First-principles data

Holes in BaMgO2 [P4/nmm] was studied in HSE06 with spin–orbit coupling, where its Seebeck coefficient at room temperature and a carrier concentration of 1e+18 cm⁻³ equals 776 μV K⁻¹, its Seebeck coefficient at room temperature and a carrier concentration of 1e+19 cm⁻³ equals 577 μV K⁻¹, its Seebeck coefficient at room temperature and a carrier concentration of 1e+20 cm⁻³ equals 379 μV K⁻¹ and its Seebeck coefficient at room temperature and a carrier concentration of 1e+21 cm⁻³ equals 180 μV K⁻¹.
Within HSE06 with spin–orbit coupling, electrons in NaY(PO4)F [C2/m] is found to have a Seebeck coefficient at room temperature and a carrier concentration of 1e+18 cm⁻³ of -407 μV K⁻¹, a Seebeck coefficient at room temperature and a carrier concentration of 1e+19 cm⁻³ of -216 μV K⁻¹ and a Seebeck coefficient at room temperature and a carrier concentration of 1e+20 cm⁻³ of -72 μV K⁻¹.
Holes in cubic Ca2Sn [Fm-3m] was studied in HSE06 with spin–orbit coupling, where its Seebeck coefficient at room temperature and a carrier concentration of 1e+18 cm⁻³ equals 656 μV K⁻¹, its Seebeck coefficient at room temperature and a carrier concentration of 1e+19 cm⁻³ equals 458 μV K⁻¹, its Seebeck coefficient at room temperature and a carrier concentration of 1e+20 cm⁻³ equals 270 μV K⁻¹ and its Seebeck coefficient at room temperature and a carrier concentration of 1e+21 cm⁻³ equals 135 μV K⁻¹.
Electrons in AgHgVO4 [C2] was studied in HSE06 with spin–orbit coupling, where its Seebeck coefficient at room temperature and a carrier concentration of 1e+18 cm⁻³ equals -534 μV K⁻¹, its Seebeck coefficient at room temperature and a carrier concentration of 1e+19 cm⁻³ equals -337 μV K⁻¹, its Seebeck coefficient at room temperature and a carrier concentration of 1e+20 cm⁻³ equals -156 μV K⁻¹ and its Seebeck coefficient at room temperature and a carrier concentration of 1e+21 cm⁻³ equals -50 μV K⁻¹.
Within HSE06 with spin–orbit coupling, holes in Sr3Zr2O7 [I4/mmm] is found to have a Seebeck coefficient at room temperature and a carrier concentration of 1e+18 cm⁻³ of 613 μV K⁻¹, a Seebeck coefficient at room temperature and a carrier concentration of 1e+19 cm⁻³ of 415 μV K⁻¹, a Seebeck coefficient at room temperature and a carrier concentration of 1e+20 cm⁻³ of 223 μV K⁻¹ and a Seebeck coefficient at room temperature and a carrier concentration of 1e+21 cm⁻³ of 92 μV K⁻¹.
Within r2SCAN with spin–orbit coupling, electrons in ZnWN2 [P6_3/mmc] (remark: The undoped crystal's own electrons and holes change the coefficient by 10 μV/K or more up to 10¹⁸ per cm³ at 600 K and up to 10¹⁹ at 900 K, and the second set's often at heavier doping and lower temperature too. Those values hang on the gap, and on giving electrons and holes the same relaxation time. r2SCAN usually makes a gap too narrow. HSE06 gives these bands a gap of 0.95 eV) is found to have a Seebeck coefficient at room temperature and a carrier concentration of 1e+18 cm⁻³ of -554 μV K⁻¹, a Seebeck coefficient at room temperature and a carrier concentration of 1e+19 cm⁻³ of -357 μV K⁻¹, a Seebeck coefficient at room temperature and a carrier concentration of 1e+20 cm⁻³ of -172 μV K⁻¹ and a Seebeck coefficient at room temperature and a carrier concentration of 1e+21 cm⁻³ of -50 μV K⁻¹.
Within HSE06 with spin–orbit coupling, electrons in Sc2GeS4 [Pnma] is found to have a Seebeck coefficient at room temperature and a carrier concentration of 1e+18 cm⁻³ of -534 μV K⁻¹, a Seebeck coefficient at room temperature and a carrier concentration of 1e+19 cm⁻³ of -339 μV K⁻¹, a Seebeck coefficient at room temperature and a carrier concentration of 1e+20 cm⁻³ of -167 μV K⁻¹ and a Seebeck coefficient at room temperature and a carrier concentration of 1e+21 cm⁻³ of -53 μV K⁻¹.
Holes in BaGe (barium monogermanide) [Cmcm] was studied in HSE06 with spin–orbit coupling, where its Seebeck coefficient at room temperature and a carrier concentration of 1e+18 cm⁻³ equals -7 μV K⁻¹, its Seebeck coefficient at room temperature and a carrier concentration of 1e+19 cm⁻³ equals -7 μV K⁻¹, its Seebeck coefficient at room temperature and a carrier concentration of 1e+20 cm⁻³ equals -5 μV K⁻¹ and its Seebeck coefficient at room temperature and a carrier concentration of 1e+21 cm⁻³ equals 8 μV K⁻¹.
Holes in rocksalt stannous sulfide was studied in r2SCAN with spin–orbit coupling (remark: The undoped crystal's own electrons and holes change the coefficient by 10 μV/K or more up to 10¹⁹ per cm³ at 300 K, up to 10²⁰ at 600 K and up to 10²⁰ at 900 K, and the second set's often at heavier doping and lower temperature too. Those values, of which some even have their sign reversed, hang on the gap, and on giving electrons and holes the same relaxation time. r2SCAN usually makes a gap too narrow. HSE06 gives these bands a gap of 0.15 eV), where its Seebeck coefficient at room temperature and a carrier concentration of 1e+18 cm⁻³ equals 56 μV K⁻¹, its Seebeck coefficient at room temperature and a carrier concentration of 1e+19 cm⁻³ equals 234 μV K⁻¹, its Seebeck coefficient at room temperature and a carrier concentration of 1e+20 cm⁻³ equals 82 μV K⁻¹ and its Seebeck coefficient at room temperature and a carrier concentration of 1e+21 cm⁻³ equals 36 μV K⁻¹.
Within HSE06 with spin–orbit coupling, holes in Al2Ge2O7 [P21/c] is found to have a Seebeck coefficient at room temperature and a carrier concentration of 1e+18 cm⁻³ of 744 μV K⁻¹, a Seebeck coefficient at room temperature and a carrier concentration of 1e+19 cm⁻³ of 546 μV K⁻¹, a Seebeck coefficient at room temperature and a carrier concentration of 1e+20 cm⁻³ of 350 μV K⁻¹ and a Seebeck coefficient at room temperature and a carrier concentration of 1e+21 cm⁻³ of 169 μV K⁻¹.
Within r2SCAN with spin–orbit coupling, electrons in Ca3Ge2As4 [P2_1/c] (remark: The undoped crystal's own electrons and holes change the coefficient by 10 μV/K or more up to 10¹⁸ per cm³ at 900 K, and the second set's often at heavier doping and lower temperature too. Those values hang on the gap, and on giving electrons and holes the same relaxation time. r2SCAN usually makes a gap too narrow. In the DFT code and without spin-orbit coupling, HSE06 gives these bands a gap of 1.22 eV) is found to have a Seebeck coefficient at room temperature and a carrier concentration of 1e+18 cm⁻³ of -537 μV K⁻¹, a Seebeck coefficient at room temperature and a carrier concentration of 1e+19 cm⁻³ of -341 μV K⁻¹, a Seebeck coefficient at room temperature and a carrier concentration of 1e+20 cm⁻³ of -162 μV K⁻¹ and a Seebeck coefficient at room temperature and a carrier concentration of 1e+21 cm⁻³ of -32 μV K⁻¹.
Electrons in Sr2VN3 [Cmce] was studied in HSE06 with spin–orbit coupling, where its Seebeck coefficient at room temperature and a carrier concentration of 1e+18 cm⁻³ equals -497 μV K⁻¹, its Seebeck coefficient at room temperature and a carrier concentration of 1e+19 cm⁻³ equals -301 μV K⁻¹, its Seebeck coefficient at room temperature and a carrier concentration of 1e+20 cm⁻³ equals -129 μV K⁻¹ and its Seebeck coefficient at room temperature and a carrier concentration of 1e+21 cm⁻³ equals -35 μV K⁻¹.
Electrons in Ba3P2S8 (barium tetrathiophosphate) [P-3m1] was studied in r2SCAN with spin–orbit coupling, where its Seebeck coefficient at room temperature and a carrier concentration of 1e+18 cm⁻³ equals -407 μV K⁻¹, its Seebeck coefficient at room temperature and a carrier concentration of 1e+19 cm⁻³ equals -218 μV K⁻¹, its Seebeck coefficient at room temperature and a carrier concentration of 1e+20 cm⁻³ equals -87 μV K⁻¹ and its Seebeck coefficient at room temperature and a carrier concentration of 1e+21 cm⁻³ equals -19 μV K⁻¹.
Within HSE06 with spin–orbit coupling, electrons in Ca4SnS5 [I4] is found to have a Seebeck coefficient at room temperature and a carrier concentration of 1e+18 cm⁻³ of -548 μV K⁻¹, a Seebeck coefficient at room temperature and a carrier concentration of 1e+19 cm⁻³ of -356 μV K⁻¹, a Seebeck coefficient at room temperature and a carrier concentration of 1e+20 cm⁻³ of -204 μV K⁻¹ and a Seebeck coefficient at room temperature and a carrier concentration of 1e+21 cm⁻³ of -62 μV K⁻¹.
Holes in KOH (caustic potash) [P2_1/c] was studied in HSE06 with spin–orbit coupling, where its Seebeck coefficient at room temperature and a carrier concentration of 1e+18 cm⁻³ equals 674 μV K⁻¹, its Seebeck coefficient at room temperature and a carrier concentration of 1e+19 cm⁻³ equals 476 μV K⁻¹, its Seebeck coefficient at room temperature and a carrier concentration of 1e+20 cm⁻³ equals 278 μV K⁻¹ and its Seebeck coefficient at room temperature and a carrier concentration of 1e+21 cm⁻³ equals 91 μV K⁻¹.
Holes in In4S3 [Pnnm] was studied in HSE06 with spin–orbit coupling, where its Seebeck coefficient at room temperature and a carrier concentration of 1e+18 cm⁻³ equals 403 μV K⁻¹, its Seebeck coefficient at room temperature and a carrier concentration of 1e+19 cm⁻³ equals 214 μV K⁻¹, its Seebeck coefficient at room temperature and a carrier concentration of 1e+20 cm⁻³ equals 90 μV K⁻¹ and its Seebeck coefficient at room temperature and a carrier concentration of 1e+21 cm⁻³ equals 22 μV K⁻¹.